Calculated properties

PrRbSe2 (space group R-3m)
functional: r2SCAN+rVV10
1D u_rms(Rb) at 298 K: 0.131 angstrom
1D u_rms(Pr) at 298 K: 0.097 angstrom
1D u_rms(Se) at 298 K: 0.101 angstrom

CrNa2H2F8 (space group C2/m)
functional: r2SCAN+U
1D u_rms(Na) at 298 K: 0.132 angstrom
1D u_rms(Cr) at 298 K: 0.095 angstrom
1D u_rms(H) at 298 K: 0.169 angstrom
1D u_rms(F) at 298 K: 0.132 angstrom

LiO8 (space group R-3m)
functional: r2SCAN+rVV10
1D u_rms(Li) at 298 K: 0.156 angstrom
1D u_rms(O) at 298 K: 0.166 angstrom

Cd2OTe (space group I-42d)
functional: r2SCAN meta-GGA
1D u_rms(Cd) at 298 K: 0.132 angstrom
1D u_rms(O) at 298 K: 0.107 angstrom
1D u_rms(Te) at 298 K: 0.123 angstrom